DFT results

With transition-state theory on optB88-vdW//r2SCAN+rVV10, we obtain for tetrakis(dimethylamido)hafnium adsorbed on a full inhibitor layer of hexafluoroacetylacetone (enol) (bound by Hhfac → C5HO2F6* + ½ H2; 2.5 per nm²) on bare Ru(0001) (1.57 nm² cell, gas at 10 Pa) (remark: not checked against measurements; with estimated vibrations) a log10(equilibrium coverage) of the molecularly adsorbed species at 250 °C, as a fraction of sites and with reactions neglected of -5.6.

With transition-state theory on rev-vdW-DF2//r2SCAN+rVV10, we obtain for tricarbonyl(trimethylenemethane)ruthenium adsorbed on a full inhibitor layer of butylphosphonic acid (bound by BuPO3H2 → PC4H10O3* + ½ H2; 5.4 per nm²) on bare W(110) (1.48 nm² cell, gas at 10 Pa) (remark: not checked against measurements; with estimated vibrations) a log10(equilibrium coverage) of the molecularly adsorbed species at 250 °C, as a fraction of sites and with reactions neglected of -11.0.

With transition-state theory on ωB97M-V//r2SCAN+rVV10, we obtain for dichlorobis(cyclopentadienyl)hafnium adsorbed on β-Si3N4(0001) with 6.0 × 10¹⁴ cm⁻² OH and 6.0 × 10¹⁴ cm⁻² NH (1.50 nm² supercell, gas pressure 10 Pa) (remark: not checked against measurements; the slab has a lower form) a log10(equilibrium coverage) of the molecularly adsorbed species at 250 °C, as a fraction of sites and with reactions neglected of -6.1.

With transition-state theory on ωB97M-V//r2SCAN+rVV10, we obtain for hexamethyldisilazane adsorbed on a-SiO2 with a surface OH coverage of 4.1 per nm² (1.45 nm² supercell, gas pressure 10 Pa) (remark: not checked against measurements; one patch of a glass that a learned potential made; the reference surface relaxed to a lower form; the slab has a lower form) a log10(equilibrium coverage) of the molecularly adsorbed species at 250 °C, as a fraction of sites and with reactions neglected of -4.9.

With transition-state theory on r2SCAN+rVV10, we obtain for MoCl5 adsorbed on a full inhibitor layer of trichloro(propyl)silane (bound by Si(nPr)Cl3 + H* → SiC3H7Cl2* + HCl; 2.7 per nm²), less one molecule per cell, on a-Al2O3 with a surface OH coverage of 7.2 per nm² (1.11 nm² supercell, gas pressure 10 Pa) (remark: not checked against measurements; one patch of a glass that a learned potential made; the slab has a lower form; with estimated vibrations) a log10(equilibrium coverage) of the molecularly adsorbed species at 400 °C, as a fraction of sites and with reactions neglected of -4.0.

Calculations on 3-hexyne adsorbed on TiN(111) ending in a complete oxygen layer at the would-be nitrogen sites, with every third O atom bonded to H (0.93 nm² supercell, gas pressure 10 Pa) with transition-state theory on rev-vdW-DF2//r2SCAN+rVV10 (remark: not checked against measurements) yield a log10(equilibrium coverage) of the molecularly adsorbed species at 250 °C, as a fraction of sites and with reactions neglected of -6.2.

Calculations on (tert-butyl)phosphine adsorbed on amorphous HfO2 with 6.7 OH per nm² (1.19 nm² cell, gas at 10 Pa) with transition-state theory on HSE06-D3(BJ)//r2SCAN+rVV10 (remark: not checked against measurements; one patch of a glass that a learned potential made) yield a log10(equilibrium coverage) of the molecularly adsorbed species at 250 °C, as a fraction of sites and with reactions neglected of -1.9.

Calculations on HfCl4 adsorbed on a full inhibitor layer of butanethiol (bound by BuSH → C4H9S* + ½ H2; 5.9 per nm²), less one molecule per cell, on bare Mo(110) (1.54 nm² cell, gas at 10 Pa) with transition-state theory on optB88-vdW//r2SCAN+rVV10 (remark: not checked against measurements; it binds more strongly between the inhibitors; rates may be too high at low temperature; the adsorbed precursor has a lower state, perhaps behind a barrier; with estimated vibrations) yield a log10(equilibrium coverage) of the molecularly adsorbed species at 250 °C, as a fraction of sites and with reactions neglected of -7.6.

Calculations on RuO4 adsorbed on a full inhibitor layer of butylphosphonic acid (bound by BuPO3H2 → PC4H10O3* + ½ H2; 5.4 per nm²), less one molecule per cell, on bare Cu(111) (1.48 nm² cell, gas at 10 Pa) with transition-state theory on r2SCAN+rVV10 (remark: not checked against measurements; it binds more strongly between the inhibitors; the adsorbed precursor is ionized, so this holds only at about one per cell; the reference layer relaxed to a lower form; with estimated vibrations) yield a log10(equilibrium coverage) of the molecularly adsorbed species at 250 °C, as a fraction of sites and with reactions neglected of -3.8.